First-principles data

Task: estimate the r2SCAN+U+rVV10 result for FrTi2Br7 (P21/m).
Answer: mean electron effective mass 18.00 electron masses